Simulation summary

According to RPBE, a substitutional tin dopant (SnCo) in Co (cobalt) [Fm-3m, No. 225] (remark: this method missed its lab check) has an isotropic principal value of the elastic dipole (positive if it expands the crystal) of 10.6 eV. According to r2SCAN, a vacancy on the zinc sublattice (VZn) in ZnTe (zinc telluride) [F-43m, No. 216] (minimum-energy configuration at every charge state) (remark: not checked against measurements) has an isotropic principal value of the elastic dipole (positive if it expands the crystal) (charge -2, Fermi level at the valence band top) of -5.3 eV. At the r2SCAN level, iron in an interstitial position (Fe_i) in 3C-silicon carbide [F-43m, No. 216] (most stable configuration on the diffusion path) (remark: not checked against measurements) shows an isotropic principal value of the elastic dipole (positive if it expands the crystal) (charge +2, Fermi level at the valence band top) of 9.1 eV. According to HSE06, tantalum substituting for indium (TaIn) in cubic indium phosphide [F-43m, No. 216] (minimum-energy configuration at every charge state) has an isotropic principal value of the elastic dipole (positive if it expands the crystal) (charge +2, Fermi level at the valence band top) of 0.3 eV.